Calculated properties

Ni2GaAl2 (P3m1) | PBEsol | lattice constant a: 3.997 Å | lattice constant c: 4.856 Å | density: 5.959 g/cm³ | mean distance to the nearest neighbour: 2.413 Å
Mg₃Co₃Al₇ (P6₃/mmc, No. 194) | PBE | lattice constant a: 7.919 Å | lattice constant c: 7.422 Å
MgPbS₂ (P4/mmm, No. 123) | PBE | lattice constant a: 4.034 Å | lattice constant c: 5.696 Å | density: 5.297 g/cm³ | mean distance to the nearest neighbour: 2.848 Å
ordered Mg₀.₆Zn₀.₄S (I4/mmm, No. 139) | PBEsol | lattice constant a: 3.620 Å | lattice constant c: 25.59 Å | density: 3.605 g/cm³ | mean distance to the nearest neighbour: 2.541 Å